crystal, functional, remark, result, lab value
Pm-3m CoGa(110) on P-4m2 CdZnTe2(100) [zincblende (110)], r2SCAN+rVV10 with HSE06 band edges, this method failed a lab check: a barrier's change between two metals on one substrate, ΦBn 0.602 eV; ΦBp 0.928 eV, -
film of fcc Au(110) on trigonal SiO₂(011̄1), r2SCAN+rVV10 with HSE06 band edges, this method failed a lab check: a barrier's change between two metals on one substrate, ΦBn 4.31 eV; ΦBp 3.56 eV, "Au on SiO2 (amorphous): Schottky barrier for electrons = 4.1 eV (film, photoresponse)"
Al₀.₉Ga₀.₁O₁.₅/GaN insulator-semiconductor interface, r2SCAN, a learned potential made the glass, density of the dielectric 3.04 g/cc; gate dielectric optical permittivity ε_opt 2.66, -
Pm-3m YbIn(110) on Fd-3m LaPt2(110), r2SCAN+rVV10, -, interface separation energy 2.56 J m⁻²; shortest interfacial contact distance 2.66 angstrom; contact potential difference Φ(YbIn) − Φ(LaPt₂) 0.307 eV, -
hexagonal CaIn₂P₂(0001) with a hexagonal AuSn(101̄0) overlayer, r2SCAN+rVV10, this method failed a lab check: work of separation, interface separation energy 1.49 J m⁻², -
fluorite CaF₂(110) deposited on orthorhombic Ca₃SiO(100), r2SCAN+rVV10 with HSE06 band edges, -, band offset VBM(CaF₂) − VBM(Ca₃SiO) -7.70 eV; band offset CBM(CaF₂) − CBM(Ca₃SiO) 1.24 eV, -
Pt(111) in contact with SnO₂(101), r2SCAN+rVV10, this method failed a lab check: a work of adhesion's change between two substrates, work of interfacial separation per unit area 1.73 J m⁻²; work of adhesion (limited to the metal's work of cohesion) 1.73 J m⁻²; contact angle θ 100 deg, -
orthorhombic PbZrO₃(100) deposited on tetragonal HgCdTe₂(100) [zincblende (110)], r2SCAN+rVV10 with HSE06 band edges, -, band offset VBM(PbZrO₃) − VBM(HgCdTe₂) -0.838 eV; band offset CBM(PbZrO₃) − CBM(HgCdTe₂) 2.26 eV, -
Pm-3m ScAl3(100) on P63/mmc Lu(10-10), r2SCAN+rVV10, -, interface separation energy 2.88 J m⁻²; shortest interfacial contact distance 2.78 angstrom; contact potential difference Φ(ScAl₃) − Φ(Lu) 0.706 eV, -
rock-salt MgO(100) with a cubic SrTe(100) overlayer, r2SCAN+rVV10, -, interface separation energy 0.411 J m⁻²; shortest interfacial contact distance 2.73 angstrom; interfacial dipole energy 0.721 eV, -
Pt(001) in contact with polar orthorhombic hafnia-type HfO₂(210), r2SCAN+rVV10, -, film–substrate separation 1.97 angstrom, -
rhombohedral Zr₃O(0001) with a hexagonal Mg(0001) overlayer, r2SCAN+rVV10, -, interface separation energy 2.43 J m⁻²; shortest interfacial contact distance 2.94 angstrom; contact potential difference Φ(Mg) − Φ(Zr₃O) -0.546 eV, -
film of fcc Al(111) on rhombohedral Ba₃W₂O₉(011̄2), r2SCAN+rVV10 with HSE06 band edges, this method failed a lab check: a barrier's change between two metals on one substrate, ΦBn 0.472 eV; ΦBp 4.45 eV, -
film of cubic MgPd(100) on tetragonal BaTe₂(112), r2SCAN+rVV10 with HSE06 band edges, this method failed a lab check: a barrier's change between two metals on one substrate, ΦBn 0.565 eV; ΦBp 0.515 eV, -
"Fm-3m NaBr(100) on Fd-3m Ge(100), fit 4", r2SCAN+rVV10, -, interface separation energy 0.308 J m⁻²; shortest interfacial contact distance 2.90 angstrom; interfacial dipole energy -1.03 eV, -
orthorhombic SrSi₆N₈(100) with a tetragonal Mo₅Si₃(100) overlayer, r2SCAN+rVV10, -, shortest interfacial contact distance 2.08 angstrom; interfacial dipole energy -0.619 eV, -
zircon-type HfSiO₄(110) with a rock-salt ThSe(100) overlayer, r2SCAN+rVV10, this method failed a lab check: work of separation, interface separation energy 1.14 J m⁻², -
ferroelectric orthorhombic ZrO₂(100) with a cubic ZrC(100) overlayer, r2SCAN+rVV10, -, shortest interfacial contact distance 2.10 angstrom; interfacial dipole energy -1.28 eV, -
Td-WTe₂(001) with a hexagonal Mg(101̄0) overlayer, r2SCAN+rVV10, -, interface separation energy 0.569 J m⁻²; shortest interfacial contact distance 2.85 angstrom; contact potential difference Φ(Mg) − Φ(WTe₂) -1.02 eV, -
rhombohedral CaGa₂As₂(101̄4) with a rhombohedral NiS(101̄1) overlayer, r2SCAN+rVV10, this method failed a lab check: work of separation, interface separation energy 0.810 J m⁻², -
trigonal PtS₂(0001) with a tetragonal MgF₂(100) overlayer, r2SCAN+rVV10, -, interface separation energy 0.248 J m⁻²; shortest interfacial contact distance 2.97 angstrom; interfacial dipole energy 0.183 eV, -
"tetragonal SnO₂(110) with a cubic LaAlO₃(110) overlayer, fit 2", r2SCAN+rVV10, -, interface separation energy 1.51 J m⁻²; shortest interfacial contact distance 1.85 angstrom; interfacial dipole energy -1.74 eV, -
cubic InAs(110) with a monoclinic NbTe₂(101̄) overlayer, r2SCAN+rVV10, this method failed a lab check: work of separation, interface separation energy 0.234 J m⁻², -
rhombohedral CuGaO₂(011̄2) with a tetragonal FePt(001) overlayer, r2SCAN+rVV10, -, shortest interfacial contact distance 1.99 angstrom; interfacial dipole energy -0.0267 eV, -